Computed values

According to r2SCAN, SmCuSn (P63mc, no. 186) has a V_zz(Cu) of 1.14 ×10²¹ V/m², a η of the EFG at Cu of 0.00, a size of the Cu NMR quadrupolar coupling C_Q of 6.06 MHz, a highest NQR transition frequency for Cu of 3.03 MHz, a V_zz(Sn) of 7.71 ×10²¹ V/m² and a η of the EFG at Sn of 0.00.
According to r2SCAN, PtInGa4 (P21/m, no. 11) has a V_zz(In) of 12.4 ×10²¹ V/m², a η of the EFG at In of 0.88, a size of the In NMR quadrupolar coupling C_Q of 232 MHz and a highest NQR transition frequency for In of 36.1 MHz.
At the r²SCAN+rVV10 level, La2Ga2Te (R-3m, no. 166) shows a V_zz(La) of 1.79 ×10²¹ V/m², a η of the EFG at La of 0.00, a size of the La NMR quadrupolar coupling C_Q of 8.91 MHz, a highest NQR transition frequency for La of 1.91 MHz, a V_zz(Ga) of -1.87 ×10²¹ V/m² and a η of the EFG at Ga of 0.00.
At the r²SCAN+rVV10 level, C22H18Cu4I4N4S2 (P-1, no. 2) shows a V_zz(S) of -18.3 ×10²¹ V/m², a η of the EFG at S of 0.90, a size of the S NMR quadrupolar coupling C_Q of 30.7 MHz and a highest NQR transition frequency for S of 17.3 MHz.
At the r²SCAN+rVV10 level, Ba6RhAu (C2/m, no. 12) shows a V_zz(Rh) of -0.64 ×10²¹ V/m² and a η of the EFG at Rh of 0.73.
According to r²SCAN+rVV10, SrLaCuSe2S (Cmcm, no. 63) has a V_zz(Sr) of -2.96 ×10²¹ V/m², a η of the EFG at Sr of 0.75, a size of the Sr NMR quadrupolar coupling C_Q of 21.8 MHz, a highest NQR transition frequency for Sr of 3.47 MHz, a V_zz(La) of -3.13 ×10²¹ V/m² and a η of the EFG at La of 0.65.
At the r2SCAN level, LaYCu2GeSi (P3m1, no. 156) shows a V_zz(La) of -4.19 ×10²¹ V/m², a η of the EFG at La of 0.00, a size of the La NMR quadrupolar coupling C_Q of 20.9 MHz, a highest NQR transition frequency for La of 4.47 MHz, a V_zz(Y) of -0.94 ×10²¹ V/m² and a η of the EFG at Y of 0.00.
According to r²SCAN+rVV10, C15H9ClO (P21) has a V_zz(O) of -17.7 ×10²¹ V/m², a η of the EFG at O of 0.28, a size of the O NMR quadrupolar coupling C_Q of 11.0 MHz, a highest NQR transition frequency for O of 3.24 MHz, a V_zz(Cl) of 34.0 ×10²¹ V/m² and a η of the EFG at Cl of 0.11.
According to r2SCAN, LaAg6Si2 (P4/mmm, no. 123) has a V_zz(La) of 4.18 ×10²¹ V/m², a η of the EFG at La of 0.00, a size of the La NMR quadrupolar coupling C_Q of 20.8 MHz, a highest NQR transition frequency for La of 4.46 MHz, a V_zz(Si) of 2.13 ×10²¹ V/m² and a η of the EFG at Si of 0.00.
At the r2SCAN level, MgTiPd2Cu2Al2 (P-4m2, no. 115) shows a V_zz(Mg) of -0.03 ×10²¹ V/m², a V_zz(Ti) of -0.96 ×10²¹ V/m², a η of the EFG at Ti of 0.00, a size of the Ti NMR quadrupolar coupling C_Q of 5.74 MHz, a highest NQR transition frequency for Ti of 1.23 MHz and a V_zz(Pd) of -1.94 ×10²¹ V/m².
At the r2SCAN level, SrIrSn2Ge (I4mm) shows a V_zz(Sr) of 1.52 ×10²¹ V/m², a η of the EFG at Sr of 0.00, a size of the Sr NMR quadrupolar coupling C_Q of 11.2 MHz, a highest NQR transition frequency for Sr of 1.87 MHz, a V_zz(Sn) of 29.4 ×10²¹ V/m² and a η of the EFG at Sn of 0.14.
According to r2SCAN, SrGa3Ge (I4mm, no. 107) has a V_zz(Sr) of 0.84 ×10²¹ V/m², a η of the EFG at Sr of 0.00, a size of the Sr NMR quadrupolar coupling C_Q of 6.21 MHz, a highest NQR transition frequency for Sr of 1.04 MHz, a V_zz(Ge) of -1.48 ×10²¹ V/m² and a η of the EFG at Ge of 0.00.
According to r2SCAN, Sc6Zn3Al (P21/m, no. 11) has a V_zz(Al) of -0.67 ×10²¹ V/m², a η of the EFG at Al of 0.98, a size of the Al NMR quadrupolar coupling C_Q of 2.36 MHz and a highest NQR transition frequency for Al of 0.626 MHz.
At the r²SCAN+rVV10 level, Ba2EuI6 (P-62m, no. 189) shows a V_zz(Ba) of 5.78 ×10²¹ V/m², a η of the EFG at Ba of 0.00, a size of the Ba NMR quadrupolar coupling C_Q of 33.0 MHz, a highest NQR transition frequency for Ba of 16.5 MHz, a V_zz(Eu) of -6.47 ×10²¹ V/m² and a η of the EFG at Eu of 0.00.
According to r2SCAN, Cu4Te5Se (Pmmn, no. 59) has a V_zz(Se) of 13.0 ×10²¹ V/m² and a η of the EFG at Se of 0.54.
At the r²SCAN+U level, iron antimonate (FeSbO4) (Cmmm, no. 65) shows a V_zz(Fe) of -3.35 ×10²¹ V/m², a η of the EFG at Fe of 0.82, a V_zz(Sb) of 10.8 ×10²¹ V/m², a η of the EFG at Sb of 0.85, a size of the Sb NMR quadrupolar coupling C_Q of 142 MHz and a highest NQR transition frequency for Sb of 38.5 MHz.